Calculated properties

With TM, we obtain for Ge1 Pt1 Zr1 (#186) a computed energy gap of 0.00 eV.

With r²SCAN, we obtain for ordered Mg₀.₅Cd₀.₅S₀.₅Te₀.₅ (#160) ((0001)-plane biaxial strain: +2%) a computed energy gap of 1.41 eV.

With sX-LDA, we obtain for BaS (R3m) (on the lattice of SrS) a computed energy gap of 2.46 eV. When unstrained BaS (rock salt, Fm-3m) is measured, the band gap is 3.78 eV (indirect).

Calculations on AgBO2 (I-42d) with r²SCAN+D4 yield a computed energy gap of 1.70 eV.

Calculations on cadmium thiogallate (CdGa₂S₄) (#111) with HSE yield a computed energy gap of 2.85 eV. Experimentally, CdGa2S4 (I-4) has a band gap of 3.44 eV (single crystal, photoelectric measurements).

Calculations on TeSe2 (C2/m) with HISS+SOC yield a computed energy gap of 0.32 eV.

Calculations on LaAu4 (I4/mmm) with HSE12 yield a computed energy gap of 0.00 eV.

Calculations on Cs1 S2 Sc1 (#166) with HSE yield a computed energy gap of 2.63 eV.

With SCAN+rVV10, we obtain for Au2 Si1 Te3 (#36) a computed energy gap of 0.87 eV.

With HISS, we obtain for As1 La1 Ru2 Si1 (#107) ((001)-plane biaxial strain: +1%) a computed energy gap of 0.00 eV.

With HSE12s, we obtain for Hg1 Si1 Sr1 (#194) a computed energy gap of 0.00 eV.

Calculations on Ta4Nb2V (Cmmm) with BLYP yield a computed energy gap of 0.00 eV.

With GGA-PBEsol, we obtain for Rh1 Ti1 (#65) a computed energy gap of 0.00 eV. In the lab, Rh1 Ti1 (phase not stated) shows a band gap of 0 eV (a metal, no gap).

Calculations on B2 Cu1 Ir2 Sc1 (#65) with GGA-PBEsol yield a computed energy gap of 0.00 eV.

With GGA-PBEsol, we obtain for C5 Ta6 (#12) ((001)-plane biaxial strain: -1%) a computed energy gap of 0.00 eV.

With HSE, we obtain for ordered In₀.₅Ga₀.₂₅Al₀.₂₅As (#8) a computed energy gap of 0.99 eV.